Simulation summary

formula	space group	case	method	remark	result
RuCuAl	P3m1	at 9 GPa	r2SCAN meta-GGA	-	density of states N(E) averaged over approximately EF ± 0.2 eV 0.674 states/eV per atom; ⟨vF⟩ 3.177 10⁵ m/s
AgNiSbBr	R3m	at 4.5 GPa	PW91	-	density of states N(E) averaged over approximately EF ± 0.2 eV 0.580 states/eV per atom; ⟨vF⟩ 3.758 10⁵ m/s
TbH2	Fm-3m	-	DFT (PBEsol)	not the ground state; doubtful: the cells may differ in a second way, such as a distortion that only some of them made, so their differences needn't come from the stated change	density of states N(E) averaged over approximately EF ± 0.2 eV 3.266 states/eV per atom
ReFeAs (rhenium iron arsenide)	P-62m	P = 7.5 GPa	DFT (PBE)	-	density of states N(E) averaged over approximately EF ± 0.2 eV 0.683 states/eV per atom; spin polarisation near the Fermi level 25.40 %; largest local magnetic moment (spin contribution) 0.331 Bohr magnetons
Hf2TiMoSi4 (hafnium titanium molybdenum silicide)	Pmmm	P = 9 GPa	revPBE	doubtful	density of states N(E) averaged over approximately EF ± 0.2 eV 0.558 states/eV per atom
intermetallic HfVRe	Imma	-	DFT (PBE)	-	density of states N(E) averaged over approximately EF ± 0.2 eV 0.510 states/eV per atom
LaBiFe2O6 (lanthanum bismuth iron oxide)	R3	-	DFT-LDA	-	density of states N(E) averaged over approximately EF ± 0.2 eV 0.574 states/eV per atom; spin polarisation near the Fermi level -49.41 %; largest local magnetic moment (spin contribution) 3.665 Bohr magnetons
intermetallic HfNbRe2	C2/m	-	DFT-LDA	-	density of states N(E) averaged over approximately EF ± 0.2 eV 0.551 states/eV per atom; ⟨vF⟩ 5.966 10⁵ m/s